First-principles data

nickel-lanthanum-phosphorus amorphous alloy (72 at.% Ni, 18 at.% La and 10 at.% P); DFT-r2SCAN (remark: a learned potential made the glass); density (d) 7.827 g/cm3; average atomic coordination 11.1; average nearest-neighbor bond length 2.710 angstrom; formation energy -0.331 eV/atom
amorphous antimony-tellurium-sulfur (8 at.% Sb, 64 at.% Te and 28 at.% S); r2SCAN+rVV10 (remark: a learned potential made the glass); density (d) 5.063 g/cm3; elastic modulus (E) 18.7 GPa; average atomic coordination 2.25; average nearest-neighbor bond length 2.664 angstrom; formation energy 0.0725 eV/atom
amorphous Ca65Zr21Ti9Pd5; DFT-r2SCAN (remark: a learned potential made the glass); density (d) 2.614 g/cm3; average atomic coordination 12.1; average nearest-neighbor bond length 3.620 angstrom; formation energy 0.102 eV/atom
amorphous Si73Al27 oxynitride with 55% N; r2SCAN+rVV10 (remark: a learned potential made the glass); density (d) 2.928 g/cm3; elastic modulus (E) 181 GPa; average cation coordination number 4.05; average nearest-neighbor bond length 1.741 angstrom; formation energy -1.90 eV/atom
a-Ti28.3Te5O66.7; r2SCAN+rVV10 (remark: a learned potential made the glass); density (d) 4.202 g/cm3; elastic modulus (E) 99.6 GPa; average cation coordination number 5.39; average nearest-neighbor bond length 1.939 angstrom; formation energy -2.95 eV/atom
amorphous germanium-tellurium-selenium (9 at.% Ge, 82 at.% Te and 9 at.% Se); r2SCAN+rVV10 (remark: a learned potential made the glass); density (d) 5.465 g/cm3; elastic modulus (E) 18.0 GPa; average atomic coordination 2.34; average nearest-neighbor bond length 2.736 angstrom; formation energy 0.0769 eV/atom
a-Bi29.8Pb12.8O57.4; r2SCAN+rVV10 (remark: a learned potential made the glass); density (d) 8.102 g/cm3; elastic modulus (E) 30.1 GPa; average cation coordination number 4.45; average nearest-neighbor bond length 2.261 angstrom; formation energy -1.23 eV/atom
amorphous Co70Fe15Zr15; DFT-r2SCAN (remark: a learned potential made the glass); density (d) 8.271 g/cm3; average atomic coordination 12.4; average nearest-neighbor bond length 2.622 angstrom; formation energy -0.0171 eV/atom
amorphous germanium-arsenic-selenium (5 at.% Ge, 27 at.% As and 68 at.% Se); r2SCAN+rVV10 (remark: a learned potential made the glass); density (d) 4.314 g/cm3; elastic modulus (E) 14.1 GPa; average atomic coordination 2.37; average nearest-neighbor bond length 2.408 angstrom; formation energy -0.0425 eV/atom
a-Ti15.9Ta9.5Zr6.3O68.3; r2SCAN+rVV10 (remark: a learned potential made the glass); density (d) 5.623 g/cm3; elastic modulus (E) 107 GPa; average cation coordination number 5.83; average nearest-neighbor bond length 1.992 angstrom; formation energy -3.27 eV/atom
amorphous Zn50W20Ge16Ga14 oxide; r2SCAN+rVV10 (remark: a learned potential made the glass); density (d) 5.584 g/cm3; elastic modulus (E) 63.0 GPa; average cation coordination number 4.49; average nearest-neighbor bond length 1.904 angstrom; formation energy -1.87 eV/atom
a-Al15.3Si13Sr5.7Ti3.8O62.2; a learned potential; mass per unit volume 2.906 g/cm3; atomic density (N) 71.38 atoms/nm³; average cation coordination number 4.622
amorphous Ca40B30Si30 oxide; r2SCAN+rVV10 (remark: a learned potential made the glass); density (d) 2.645 g/cm3; elastic modulus (E) 62.8 GPa; average cation coordination number 4.59; average nearest-neighbor bond length 1.983 angstrom; formation energy -3.04 eV/atom
amorphous Si57B43 oxynitride with 20% N; r2SCAN+rVV10 (remark: a learned potential made the glass); density (d) 2.244 g/cm3; elastic modulus (E) 72.7 GPa; average cation coordination number 3.53; average nearest-neighbor bond length 1.557 angstrom; formation energy -2.38 eV/atom
a-Sn18.9Zn8.9Hf5.2In4.1O63; r2SCAN+rVV10 (remark: a learned potential made the glass); density (d) 6.870 g/cm3; elastic modulus (E) 123 GPa; average cation coordination number 5.54; average nearest-neighbor bond length 2.071 angstrom; formation energy -2.02 eV/atom
a-Si17.2Y13.7Al8.2O48.8N12.2; r2SCAN+rVV10 (remark: a learned potential made the glass); density (d) 3.776 g/cm3; elastic modulus (E) 115 GPa; average cation coordination number 5.00; average nearest-neighbor bond length 2.013 angstrom; formation energy -2.94 eV/atom
amorphous Al70Si30 oxynitride with 50% N; r2SCAN+rVV10 (remark: a learned potential made the glass); density (d) 3.038 g/cm3; elastic modulus (E) 191 GPa; average cation coordination number 4.20; average nearest-neighbor bond length 1.809 angstrom; formation energy -2.13 eV/atom
amorphous arsenic-tellurium-selenium (5 at.% As, 10 at.% Te and 85 at.% Se); r2SCAN+rVV10 (remark: a learned potential made the glass); density (d) 4.398 g/cm3; elastic modulus (E) 13.0 GPa; average atomic coordination 2.07; average nearest-neighbor bond length 2.420 angstrom; formation energy 0.0855 eV/atom
a-Si25.3K12.4Na3.7O58.6; r2SCAN+rVV10 (remark: a learned potential made the glass); density (d) 2.284 g/cm3; elastic modulus (E) 38.8 GPa; average cation coordination number 4.88; average nearest-neighbor bond length 2.205 angstrom; formation energy -2.78 eV/atom
amorphous germanium-silicon-sulfur (18 at.% Ge, 15 at.% Si and 67 at.% S); a learned potential; mass per unit volume 2.003 g/cm3; atomic density (N) 31.12 atoms/nm³; average coordination number Z 2.669
amorphous Ti82Bi18 oxide; r2SCAN+rVV10 (remark: a learned potential made the glass); density (d) 4.970 g/cm3; elastic modulus (E) 116 GPa; average cation coordination number 5.73; average nearest-neighbor bond length 2.021 angstrom; formation energy -3.01 eV/atom
amorphous germanium-antimony-selenium (25 at.% Ge, 15 at.% Sb and 60 at.% Se); r2SCAN+rVV10 (remark: a learned potential made the glass); density (d) 4.662 g/cm3; elastic modulus (E) 19.2 GPa; average atomic coordination 2.68; average nearest-neighbor bond length 2.483 angstrom; formation energy -0.183 eV/atom
33.3Bi2O3·66.7ZrO2 glass; r2SCAN+rVV10 (remark: a learned potential made the glass); density (d) 7.078 g/cm3; elastic modulus (E) 79.4 GPa; average cation coordination number 5.80; average nearest-neighbor bond length 2.197 angstrom; formation energy -2.57 eV/atom
amorphous Hf83Al17 oxide; r2SCAN+rVV10 (remark: a learned potential made the glass); density (d) 8.753 g/cm3; elastic modulus (E) 169 GPa; average cation coordination number 6.17; average nearest-neighbor bond length 2.068 angstrom; formation energy -3.66 eV/atom